| Crystal | Symmetry | System | Method | Remark | Result |
|---|---|---|---|---|---|
| BaSnNb2O6 | P4/mmm | -3% equibiaxial strain in (001), other strain components zero | DFT-PBE | - | DOS within ~0.2 eV of E_F 0.288 states/eV per atom |
| PdNb2S3Se3 | - | sheet, +4.8% biaxial strain in its plane | DFT (r2SCAN) | - | DOS within ~0.2 eV of E_F 0.136 states/eV per atom; strain energy 49.83 meV/atom; average in-plane stress (tensile positive) 4.420 N/m |
| MnFe3 | Pm-3m | - | DFT (LDA) | doubtful | DOS within ~0.2 eV of E_F 1.075 states/eV per atom; average Fermi velocity 2.323 10⁵ m/s; spin polarisation of the electronic states near the Fermi level -43.01 %; largest local spin magnetic moment μ_spin 3.007 μB |
| Pt4AgAuIn2 | P4/mmm | - | revTPSS | - | DOS within ~0.2 eV of E_F 0.192 states/eV per atom |
| MnCo6Pt | P4/mmm | -0.75% biaxial strain parallel to (100) | DFT (r2SCAN) | - | DOS within ~0.2 eV of E_F 0.817 states/eV per atom; spin polarisation of the electronic states near the Fermi level -61.93 %; largest local spin magnetic moment μ_spin 3.222 μB |
| In2NTe | R-3m | - | DFT-PBE | - | DOS within ~0.2 eV of E_F 0.397 states/eV per atom; average Fermi velocity 6.891 10⁵ m/s |
| zinc silicon nitride | P-6m2 | - | DFT (LDA) | - | DOS within ~0.2 eV of E_F 0.264 states/eV per atom; average Fermi velocity 5.326 10⁵ m/s |
| Pt2GeSi | P21 | - | DFT-PBE | - | DOS within ~0.2 eV of E_F 0.228 states/eV per atom |
| CGeSi | Imma | - | DFT-PBEsol | - | DOS within ~0.2 eV of E_F 0.152 states/eV per atom |
| PtAgCuAl | Pmmm | uniaxial [001] strain of +2.4% | DFT-PBE | - | DOS within ~0.2 eV of E_F 0.376 states/eV per atom; strain energy 3.346 meV/atom; uniaxial stress (tension positive) 2.946 GPa |
| ζ′-Au5Sn | - | -0.75% biaxial strain parallel to (0001) | DFT-PBE | - | DOS within ~0.2 eV of E_F 0.267 states/eV per atom; strain energy 1.032 meV/atom; ⟨σ_∥⟩ (tension positive) -1.228 GPa |
| LiPdGa2 | Fm-3m | at 15 GPa | DFT (r2SCAN) | - | DOS within ~0.2 eV of E_F 0.208 states/eV per atom; average Fermi velocity 11.26 10⁵ m/s |
| TiNbO4 | I-4m2 | - | vdW-DF | - | DOS within ~0.2 eV of E_F 0.591 states/eV per atom; spin polarisation of the electronic states near the Fermi level 74.20 %; largest local spin magnetic moment μ_spin 0.465 μB |
| Ba-122 (Ba122) | - | uniaxial [110] strain of +3% | DFT-PBE | doubtful | DOS within ~0.2 eV of E_F 0.599 states/eV per atom; strain energy 6.453 meV/atom; uniaxial stress (tension positive) 3.564 GPa |
| Y2PTe2Se | P-3m1 | lattice fixed to that of Y2PTe2S | DFT-PBE | - | DOS within ~0.2 eV of E_F 1.074 states/eV per atom |
| Hf4VCN4 | R3m | - | DFT-PBEsol | - | DOS within ~0.2 eV of E_F 0.419 states/eV per atom; largest local spin magnetic moment μ_spin 0.001 μB |
| Si4C3Ge | R3m | - | DFT (r2SCAN) | - | DOS within ~0.2 eV of E_F 0.216 states/eV per atom |
| orthorhombic copper germanium selenide | Imm2 | - | LAK | - | DOS within ~0.2 eV of E_F 0.105 states/eV per atom |
| NiAuSi4 | P4/mmm | at 1.5 GPa | DFT (r2SCAN) | doubtful | DOS within ~0.2 eV of E_F 0.347 states/eV per atom |
| Ta3Hg | Pm-3m | - | DFT (r2SCAN) | - | DOS within ~0.2 eV of E_F 1.215 states/eV per atom; average Fermi velocity 3.730 10⁵ m/s |
| TaNbCN | P-6m2 | +1% biaxial strain in the (0001) plane | DFT-PBEsol | - | DOS within ~0.2 eV of E_F 0.503 states/eV per atom; strain energy 4.627 meV/atom; ⟨σ_∥⟩ (tension positive) 7.066 GPa |
| MoReS2Se2 | P3m1 | - | SCAN | - | DOS within ~0.2 eV of E_F 0.438 states/eV per atom |
| beta-titanium | - | - | DFT-PBE | - | DOS within ~0.2 eV of E_F 2.315 states/eV per atom; average Fermi velocity 2.984 10⁵ m/s |
| Pb2CGe | R3m | on the lattice of Sn2CGe | rSCAN | - | DOS within ~0.2 eV of E_F 0.196 states/eV per atom; average Fermi velocity 5.690 10⁵ m/s |
| Al4Se3Te3 | P2/m | - | PBE+D3(BJ) | - | DOS within ~0.2 eV of E_F 0.174 states/eV per atom |
| WGeSi | Cm | +2% biaxial strain in the (001) plane | DFT-PBE | - | DOS within ~0.2 eV of E_F 0.199 states/eV per atom; strain energy 15.46 meV/atom; ⟨σ_∥⟩ (tension positive) 8.185 GPa |
| La2NP | R-3m | - | DFT (r2SCAN) | doubtful | DOS within ~0.2 eV of E_F 0.048 states/eV per atom |
| Bi2Sb2P3I3 | Cm | - | optB86b-vdW | - | DOS within ~0.2 eV of E_F 0.331 states/eV per atom |
| TaSiC2 | P3m1 | sheared by +2.25% between the [11-20] and [1-100] axes | DFT-PBEsol | - | DOS within ~0.2 eV of E_F 0.481 states/eV per atom; average Fermi velocity 3.362 10⁵ m/s; strain energy 2.546 meV/atom; τ_shear 2.906 GPa |
| CeNi2SiGe | I4mm | sheared by +2.25% between the [001] and [110] axes | DFT-PBE | doubtful | DOS within ~0.2 eV of E_F 1.355 states/eV per atom |
| Mo6PbSn | Pm-3 | - | SCAN | - | DOS within ~0.2 eV of E_F 0.604 states/eV per atom |
| iron selenide | P63/mmc | at 3 GPa | DFT-PBEsol | - | DOS within ~0.2 eV of E_F 1.034 states/eV per atom; average Fermi velocity 3.144 10⁵ m/s; spin polarisation of the electronic states near the Fermi level -19.51 %; largest local spin magnetic moment μ_spin 1.537 μB |